{"formula": "nickel silicide (NiSi)", "sg": "Pnma, no. 62", "case": "Ir incorporated on the Si sublattice (Ir(Si))", "xc": "GGA-PBEsol", "remark": "not checked against measurements", "formation energy above that of the most favorable Ir site, at the Ni-rich extreme where the formation energy of a native defect falls to zero [eV]": 1.21, "formation energy above that of the most favorable Ir site, at the Si-rich extreme where the formation energy of a native defect falls to zero [eV]": 5.34, "E_f − E_f,min for Ir sites at mid-range chemical potentials [eV]": 3.28}
{"formula": "intermetallic RuAl", "sg": "Pm-3m, no. 221", "case": "Ir incorporated on the Ru sublattice (Ir(Ru))", "xc": "GGA-PBEsol", "remark": "not checked against measurements", "formation energy above that of the most favorable Ir site, at the Ru-rich extreme where the formation energy of a native defect falls to zero [eV]": 0.00, "formation energy above that of the most favorable Ir site, at the Al-rich extreme where the formation energy of a native defect falls to zero [eV]": 0.00, "E_f − E_f,min for Ir sites at mid-range chemical potentials [eV]": 0.00}